According to PBEsol, Y2Fe17C3 in R-3m has a resistivity at 300 K of 94.0 μΩ cm. At the r2SCAN level, ordered Ba0.25Sr0.75O in Pm-3m (absolute temperature 300 K) shows a lattice thermal conductivity of 4.0 W/(m K), an isotopically pure lattice thermal conductivity of 4.0 W/(m K), a lattice thermal conductivity in 100 nm grains of 2.6 W/(m K), a lattice thermal diffusivity of 1.9 mm²/s, an isochoric heat capacity of 2.07 MJ/(m³ K) and a heat capacity weighted anharmonic linewidth percent of frequency of 5.7. At the PBEsol + spin-orbit coupling level, YGaI in P-3m1 shows a plasma energy (a) of 2.0 eV and a plasma energy (c) of 0.84 eV. According to r²SCAN+rVV10, Mg4MnTe4Se in I-4 has an energy above hull of 21 meV/atom, a cohesive energy of 3.35 eV/atom, a density of 3.92 g/cm³ and a formation energy with spin-orbit coupling of -0.996 eV/atom.